Calculated properties

We ran MACE-MPA-0 (machine-learned potential) on YScInAl [F-43m] (remark: without LO-TO splitting) and found that its top zone-centre optical mode is 213 cm^-1.
When a (101)-oriented surface of Ta2Pt [No. 139] (film 13.7 angstroms in thickness) is calculated with TM (remark: doubtful: it includes the strain energy of another functional's geometry), the specific surface energy is 3.07 J m⁻².
We ran PBEsol on L21 TiNi2Sn and found that its mean density of states in a window of roughly ±0.2 eV centred on EF is 0.655 states/eV per atom and its mean Fermi speed is 3.059 10⁵ m/s.
When the (10-10) surface of Y3RuGa3Ge2 [P-62m] (6.0 Å film) is calculated with MS-PBEl (remark: doubtful: it includes the strain energy of another functional's geometry), the specific surface energy is 1.23 J m⁻².
We ran PBEsol on ScMo5 [No. 65] (remark: without LO-TO splitting) and found that its top zone-centre optical mode is 288 cm^-1.
We ran PET-MAD-S 1.6 (machine-learned potential) on Ba2PbF6 [No. 71] (remark: without LO-TO splitting) and found that its top zone-centre optical mode is 310 cm^-1.
We ran HSE03 on a (110)-oriented surface of Y3Ag2In [No. 123] (film 7.6 angstroms in thickness) and found that its calculated VBM–CBM gap is 0.00 eV.
When a neutral W monovacancy (VW) (site 1 of 2) in Ta2W2MoSi10 [No. 42] (45-atom simulation cell) is calculated with BEEF-vdW, the mean density of states in a window of roughly ±0.4 eV centred on EF is 0.269 states/eV per atom.
When a substitutional Si impurity at the Ga site (SiGa) in InGaAl2P4 [No. 25] (1/4 substitution) is calculated with r2SCAN, the calculated largest energy gap near the Fermi level is 1.711 eV and the calculated E_LUMO − E_HOMO is 0.000 eV.
When a substitutional Ga impurity at the In site (GaIn) (site 4 of 6) in In8P5As3 [No. 8] (with 6.25% gallium) is calculated with HSE06, the unit-cell edge length a is 11.88 Å, the unit cell dimension b is 8.415 Å, the unit-cell edge length c is 10.31 Å, the avg. dopant–NN distance (4 neighbors) is 2.421 Å and the lattice volume change on a per-atom basis is -1.429 %.
We ran HSE06 on a substitutional Sb impurity at the vanadium site (Sb_V) in tetragonal scheelite BiVO4 (1/4 substitution) and found that its unit-cell edge length c is 11.60 Å, its avg. dopant–NN distance (4 neighbors) is 1.921 Å and its lattice volume change on a per-atom basis is 4.046 %.
When a neutral native F interstitial (F_i) in Tl2CrFeF6 [No. 139] (30-atom simulation cell) is calculated with PBEsol+U, the total magnetization of the cell is 23 μB and the maximum atom-resolved spin moment is 3.753 μB.
We ran r2SCAN on a substitutional Na impurity at the Mg site (NaMg) in CsK3Mg2Pb2 [No. 6] (1/8 substitution) and found that its unit-cell edge length a is 7.122 Å, its unit cell dimension b is 6.679 Å, its unit-cell edge length c is 7.442 Å, its avg. dopant–NN distance (2 neighbors) is 3.057 Å and its lattice volume change on a per-atom basis is 1.022 %.
We ran MS1 on As substituting for Se (site 2 of 4) in Hf4ZrS6Se4 [P3m1] (1 in 12) and found that its calculated E_LUMO − E_HOMO is 0.000 eV.
We ran PBEsol+DMFT on a (10-11)-oriented surface of Ni4Zn [No. 166] (film 6.5 angstroms in thickness) and found that its largest long-lived d-shell local moment in the paramagnetic state is 0.706 μB, its largest instantaneous d-shell moment m_inst is 1.038 μB and its mass enhancement factor is 2.873.
When BaIrO3 [No. 15] is calculated with r2SCAN, the mean density of states in a window of roughly ±0.4 eV centred on EF is 0.588 states/eV per atom.